| Compound | Symmetry | Theory | Remark | Result |
|---|---|---|---|---|
| Bi2TeS3 | #1 | r2SCAN | - | m_h* (harmonic average over directions) 0.543 m₀; isotropic shear modulus μ (Hill approximation) 7.18 GPa; Young's modulus E in the Hill approximation 18.94 GPa; Γ-point frequency of the computational cell's topmost phonon branch 470.8 cm-1; Poisson's ratio (Voigt–Reuss–Hill average) 0.319; isotropic aggregate V_P 2.166 km s⁻¹ |
| HgMg3O4 | #156 | PBEsol+U | doubtful: the gap is so narrow that the bands may be inverted | m_h* (harmonic average over directions) 0.582 m₀ |
| AuK3O2 | #72 | PBEsol | doubtful | m_h* (harmonic average over directions) 6.424 m₀ |
| Na2Ga2TeSe3 | C2 | PBEsol | - | m_h* (harmonic average over directions) 0.427 m₀; isotropic shear modulus μ (Hill approximation) 6.59 GPa; Young's modulus E in the Hill approximation 18.28 GPa; Poisson's ratio (Voigt–Reuss–Hill average) 0.386; isotropic aggregate V_P 2.935 km s⁻¹ |